Compound & Case & Method & Remark & ε_vert(+1 → +2) − E_VBM(monolayer MoS2) [eV] & Structural relaxation energy after vertical charging, q = +1 to q = +2 [eV] & 1D configuration coordinate offset ΔQ, charge states +2/+1 [amu^½ Å] \\
\hline
S on O's site near the interface of amorphous HfO2 on monolayer MoS2 & 0.9 Å into the amorphous HfO2 from interface 2, at a site bonded to 3 Hf & HSE06+D3(BJ) & one site in one model; a metastable level; a nearby site is lower; a lower state of another sort isn't counted; includes a wider rearrangement of the stack; this method missed its lab check; includes rebonding & 0.43 & 1.69 & 15.1 \\